reaction Co(tmeda)Cl2* → Co(CH3N(CH2)CH2CH2N(CH3)CH3)Cl2* + H* on Si-terminated CoSi2(111) precovered with 5.4 CH3 per nm², 1.49 nm² cell, tmeda: tetramethylethylenediamine by harmonic transition-state theory on RPBE//rev-vdW-DF2 (remark: the surface itself rearranges; any barrier to entering the layer is left out; may be too fast, as any rise to the separated fragments isn't counted) => log10 of the reactive sticking coefficient at 300 °C, neglecting site blocking by the layer -20.6
NbSi2 (space group P6222), W interstitial migration by r²SCAN (remark: not checked against measurements) => 3D migration barrier 0.85 eV, dissolution energy of W at the rate-limiting saddle point (reference: bulk tungsten) 6.04 eV
(101) surface of α-cristobalite SiO2 with 4.9 Q³ silanols/nm², band of the O-C stretch of CH3 bonded to O (the 3rd highest in wavenumber of 3 such; one mode per cell) at the reacting site before the step O-Hf(OMe)3* → O-HfH(OMe)2* + H2C=O (earlier: Hf(OMe)4 monomer binds at O-H and loses OMe as MeOH), supercell cross-section 1.6 nm² by GGA-PBEsol (remark: not checked against measurements) => surface-normal component of the infrared intensity per cell 7.2 km/mol
reaction Ti(N(CH3)2)2Cl2* → Ti(CH3NCH2)(N(CH3)2)Cl2* + H* on Si-terminated C54-TiSi2(111) precovered with 8.8 Cl per nm², cell cross-section 1.36 nm^2 by rev-vdW-DF2 (remark: this method missed its lab check on clean surfaces' barriers; the barrier may be too high, as the path starts above the reactants' lowest state; the surface itself rearranges; counts from the reactant's rearranged layer; the top may be too high, as its layer is in a higher form than the reactant's; the search may have missed a lower arrangement of the layer; may include a further rebuilding of the surface; it binds differently on the clean surface) => transition-state destabilisation relative to the clean surface, both energies referenced to the gas (positive = less stable) 1.42 eV
SiH3SiH2SiH2(ads) on (Ni,Si)-terminated NiSi(111) with Cl preadsorbed at 6.9 nm⁻², cell cross-section 1.16 nm^2 by rev-vdW-DF2 (remark: this method missed its lab check on clean surfaces) => E_f (vs. SiH4(g), H2(g)) -0.58 eV, ΔE_ads relative to the clean surface (positive = weaker adsorption) 0.48 eV
gaseous BCl2(dmae), name: dichloro(2-dimethylaminoethoxy)borane by binary-encounter-Bethe (BEB) theory on G0W0 levels//ωB97X-D3(BJ) (remark: not checked against measurements) => total electron impact ionisation cross-section at 100 eV 23.0 Å², total electron impact ionisation cross-section at 200 eV 18.3 Å², total electron impact ionisation cross-section at 500 eV 10.7 Å², total electron impact ionisation cross-section at 1000 eV 6.50 Å²
baddeleyite (ZrO2), Ge substitutional on Zr adjacent to a Hf substitutional on Zr, charge -1, spin 1/2, about C1 symmetry, nucleus: Ge with 3 O at 1.84 to 1.87 Å, part of the defect and with the most spin by r²SCAN on HSE06 geometries (remark: this charge is never the stable one) => CQ(⁷³Ge) 31.9 MHz, ∫(ρ↑ − ρ↓) dV over the atom's Voronoi cell 0.477 electrons
single interstitial Nb atom in a-Ru37Ta37N26, relaxed from the largest voids, site-averaged by RPBE on r²SCAN geometries (remark: not checked against measurements; a learned potential made the glass) => solution energy relative to bulk Nb 0.11 eV